Calculated properties

CaCu5-type LaCo$_{5}$ [P6/mmm], ε$_{biax}$ = +2.4% in the (11$\bar{2}$0) plane, all other strains zero by PET-OMat-S (machine-learned potential) -> energy relative to the unstrained structure 11.29 meV/atom, average in-plane stress (tensile positive) 4.934 GPa
ScZnInO$_{4}$ [R3m], +3% [0001]/[11$\bar{2}$0] shear strain by PBEsol -> calculated minimum direct band gap 1.833 eV
GeSi4C4Sn [P3m1], +0.75% biaxial strain in the (0001) plane by rev-vdW-DF2 -> atomic volume 13.6 Å³/atom
YNi$_{2}$B$_{2}$C [I4/mmm] by PBEsol -> ρ$_{calc}$ 6.290 g/cc, average nearest-neighbor distance ⟨d$_{NN}$⟩ 1.847 angstrom, cell parameter a 3.506 angstrom, c-axis length 10.31 angstrom, avg. NN distance at the Y site (4 neighbors) 2.479 angstrom [expt.: a = 3.52 Å (approximate)]